First-principles data

1. NaIrIn5 in P4/mmm, 193Ir Mössbauer spectrum: r²SCAN quadrupole splitting ΔE_Q of Ir 0.34 mm/s, electric field gradient (EFG) V_zz at iridium nuclei 2.20 ×10²¹ V/m², EFG asymmetry (Ir) 0.00
2. CeIrSi3 in I4mm, 193Ir Mössbauer spectrum: r²SCAN quadrupole splitting ΔE_Q of Ir -1.59 mm/s, electric field gradient (EFG) V_zz at iridium nuclei -10.3 ×10²¹ V/m², EFG asymmetry (Ir) 0.02
3. orthorhombic Zn₂AuMgBa in Imm2, Mössbauer hyperfine parameters of 197Au: r²SCAN quadrupole splitting ΔE_Q of Au -1.99 mm/s, electric field gradient (EFG) V_zz at gold nuclei -16.8 ×10²¹ V/m², EFG asymmetry (Au) 0.86
4. monoclinic Sn₂AuCa₂ in C2/m, Mössbauer hyperfine parameters of 197Au: r²SCAN quadrupole splitting ΔE_Q of Au 1.82 mm/s, electric field gradient (EFG) V_zz at gold nuclei 17.1 ×10²¹ V/m², EFG asymmetry (Au) 0.17
5. triclinic IrIn₆Se₂S in P1, Mössbauer hyperfine parameters of 193Ir: r²SCAN+rVV10 quadrupole splitting ΔE_Q of Ir 2.19 mm/s, electric field gradient (EFG) V_zz at iridium nuclei 13.4 ×10²¹ V/m², EFG asymmetry (Ir) 0.59
6. tetragonal Sn₈AuLa₂ in P4/mmm, Mössbauer hyperfine parameters of 197Au: r²SCAN quadrupole splitting ΔE_Q of Au 0.34 mm/s, electric field gradient (EFG) V_zz at gold nuclei 3.20 ×10²¹ V/m², EFG asymmetry (Au) 0.00
7. orthorhombic Ga₃AuSr in Cmcm, Mössbauer hyperfine parameters of 197Au: r²SCAN quadrupole splitting ΔE_Q of Au 1.29 mm/s, electric field gradient (EFG) V_zz at gold nuclei 12.1 ×10²¹ V/m², EFG asymmetry (Au) 0.15
8. Y2IrPt3Si4 in P-4m2, 193Ir Mössbauer spectrum: r²SCAN quadrupole splitting ΔE_Q of Ir -2.71 mm/s, electric field gradient (EFG) V_zz at iridium nuclei -17.5 ×10²¹ V/m², EFG asymmetry (Ir) 0.00